Computed values

crystal	symmetry	case	method	mean density of states in a window of roughly ±0.4 eV centred on EF [states/eV per atom]
Nb₄AgSnC₂	P6̄m2, #187	neutral Ag monovacancy, 32 atoms per supercell	r²SCAN+D3(BJ)	0.532
orthorhombic PtSi	-	Rh substituting for Pt, 25% Rh substitution	hybrid DFT (HSE06)	0.181